First-principles data

Q: What does LDA give for the (110) face of silicon (C2/m, No. 12) (10.2 Å layer with hydrogen surface passivation) (remark: doubtful: it includes the strain energy of another functional's geometry)?
A: The surface energy referenced to the bulk and molecular H2 is -0.106 J/m^2.

Task: estimate the PET-MAD-S 1.6 (machine-learned potential) result for the (0001) face of 4H-germanium (13.3 Å layer with hydrogen surface passivation).
Answer: surface energy referenced to the bulk and molecular H2 0.345 J/m^2

Q: What does PBEsol give for the (001) face of ordered Si0.5Ge0.5 (Pmma, No. 51) (16.8 Å layer with hydrogen surface passivation) (remark: doubtful: it includes the strain energy of another functional's geometry)?
A: The surface energy referenced to the bulk and molecular H2 is 0.572 J/m^2.

Q: What does optB88-vdW give for the (10-10) face of 2H-silicon carbide (13.4 Å layer with hydrogen surface passivation) (remark: doubtful: it includes the strain energy of another functional's geometry)?
A: The surface energy referenced to the bulk and molecular H2 is 0.092 J/m^2.